The Br$_{\mathrm{Se}}$ defect (site 1 of 5) in Hf$_3$ZrS$_3$Se$_5$ (space group P1) (1/10 substitution) was studied in PBEsol (remark: doubtful: it includes the strain energy of another functional's geometry), where its substitution energy E$_{sub}$ equals -0.4 eV.